| Compound | System | Method | Remark | Result |
|---|---|---|---|---|
| reaction AlH2(Me-amd)* → AlH(Me-amd)* + H* on Al/Ni-terminated NiAl(110) | Me-amd: N,N'-dimethylacetamidinate | harmonic transition-state theory on r2SCAN+rVV10//rev-vdW-DF2 | the same calculation in rev-vdW-DF2 missed its lab check on barriers | log10 of the rate constant of the forward reaction in s⁻¹ at 200 °C 12.7; log10 of the rate constant of the forward reaction in s⁻¹ at 300 °C 12.7; log10 of the rate constant of the forward reaction in s⁻¹ at 400 °C 12.8; log10 of the reverse rate constant in s⁻¹ at 300 °C, per site at unit coverages 10.9; log10 of the reactive sticking coefficient at 300 °C 0.0 |
| the reaction AlH(N(CH3)3)* → AlH* + N(CH3)3* on Al-terminated RuAl(100) | - | harmonic transition-state theory on rev-vdW-DF2 | this method missed its lab check on barriers; no saddle was found on the path | log10 of the rate constant of the forward reaction in s⁻¹ at 200 °C 11.9; log10 of the rate constant of the forward reaction in s⁻¹ at 300 °C 12.3; log10 of the rate constant of the forward reaction in s⁻¹ at 400 °C 12.7; log10 of the reverse rate constant in s⁻¹ at 300 °C, per site at unit coverages 9.4 |